First-principles data

formula & case & method & remark & result \\
\hline
SrTiO$_{3}$ (perovskite, 4 f.u. cell, 1 Ba in place of Sr) & (110) film, 0% epitaxial strain, Pm phase, pseudocubic setting a ≤ b & PBEsol on r²SCAN+rVV10 geometries & not checked against measurements; for one orientation of the dopants & ⟨Z*$_{aa}$⟩ of Ba 2.76 e; mean Born charge of barium in the b direction 2.76 e; average Born effective charge of Ba along the c axis 2.74 e; ⟨Z*$_{aa}$⟩ of Sr 2.57 e; mean Born charge of strontium in the b direction 2.57 e; average Born effective charge of Sr along the c axis 2.57 e \\
perovskite BaTiO3 with 2 Zr for Ti in 8 formula units & one quasi-random cell, stress-free, space group Cm, pseudocubic axes a ≤ b ≤ c & PBEsol on r²SCAN+rVV10 geometries & not checked against measurements & ⟨Z*$_{aa}$⟩ of Ba 2.76 e; mean Born charge of barium in the b direction 2.76 e; average Born effective charge of Ba along the c axis 2.83 e; ⟨Z*$_{aa}$⟩ of Zr 6.67 e; mean Born charge of zirconium in the b direction 6.67 e; average Born effective charge of Zr along the c axis 6.26 e \\
BaZrO$_{3}$ crystallized in a perovskite lattice & (110) film at -2% biaxial strain, space group Imma, pseudocubic axes a ≤ b & PBEsol on r²SCAN+rVV10 geometries & not checked against measurements & ⟨Z*$_{aa}$⟩ of Ba 2.76 e; mean Born charge of barium in the b direction 2.76 e; average Born effective charge of Ba along the c axis 2.71 e; ⟨Z*$_{aa}$⟩ of Zr 6.06 e; mean Born charge of zirconium in the b direction 6.06 e; average Born effective charge of Zr along the c axis 6.19 e \\
RP Ba$_{3}$Ti$_{2}$O$_{7}$ & stress-free, space group Fmm2, the ideal Ruddlesden-Popper cell's axes a ≤ b & PBEsol on r²SCAN+rVV10 geometries & not checked against measurements & ⟨Z*$_{aa}$⟩ of Ba 2.73 e; mean Born charge of barium in the b direction 2.73 e; average Born effective charge of Ba along the c axis 2.85 e; ⟨Z*$_{aa}$⟩ of Ti 6.27 e; mean Born charge of titanium in the b direction 6.27 e; average Born effective charge of Ti along the c axis 5.56 e \\
a (110) superlattice of perovskite SrTiO3 and BaTiO3 & 1 and 3 cation planes in turn, stress-free, space group Pm, pseudocubic axes a ≤ b & PBEsol on r²SCAN+rVV10 geometries & not checked against measurements & ⟨Z*$_{aa}$⟩ of Ba 2.78 e; mean Born charge of barium in the b direction 2.78 e; average Born effective charge of Ba along the c axis 2.78 e; ⟨Z*$_{aa}$⟩ of Sr 2.62 e; mean Born charge of strontium in the b direction 2.62 e; average Born effective charge of Sr along the c axis 2.57 e \\
BaTiO$_{3}$ crystallized in a perovskite lattice & fully strained (001)-oriented film on SrVO$_{3}$, P4mm symmetry, pseudocubic axes a ≤ b & PBEsol on r²SCAN+rVV10 geometries & not checked against measurements & ⟨Z*$_{aa}$⟩ of Ba 2.76 e; mean Born charge of barium in the b direction 2.76 e; average Born effective charge of Ba along the c axis 2.98 e; ⟨Z*$_{aa}$⟩ of Ti 6.77 e; mean Born charge of titanium in the b direction 6.77 e; average Born effective charge of Ti along the c axis 4.24 e \\